Formula & Space group & Theory & Remark & Result \\
\hline
Zr2Pt2GeSi & R3m & DFT-PBEsol & - & hole effective mass m_h* harmonically averaged over directions 0.442 m₀; polycrystalline shear modulus in the Voigt-Reuss-Hill approximation 66.43 GPa; VRH Young's modulus 175.6 GPa; C11 260.0 GPa; C12 121.0 GPa \\
GaAsSSe3 & P1 & optB88-vdW & doubtful & hole effective mass m_h* harmonically averaged over directions 0.330 m₀ \\
CaLi2GeSe2S2 & Fmm2 & DFT-PBEsol & - & hole effective mass m_h* harmonically averaged over directions 0.602 m₀; polycrystalline shear modulus in the Voigt-Reuss-Hill approximation 19.46 GPa; VRH Young's modulus 49.46 GPa; ν (Hill average) 0.271; isotropic aggregate V_P 4.192 km/s \\
ZnHg2SeTe2 & I-4m2 & TASK & - & hole effective mass m_h* harmonically averaged over directions 0.095 m₀ \\
KRbCaZn2Se4 & Cm & r²SCAN+D4 & doubtful & hole effective mass m_h* harmonically averaged over directions 0.806 m₀ \\
NbTaLi2O6 & P1 & DFT (r2SCAN) & doubtful & hole effective mass m_h* harmonically averaged over directions 1.673 m₀ \\
TiBaAs2O8 & P-3 & rMS-RPBEl & doubtful & hole effective mass m_h* harmonically averaged over directions 1.962 m₀ \\
NbLaMg2O6 & I4/m & r²SCAN+rVV10 & doubtful & hole effective mass m_h* harmonically averaged over directions 1.368 m₀ \\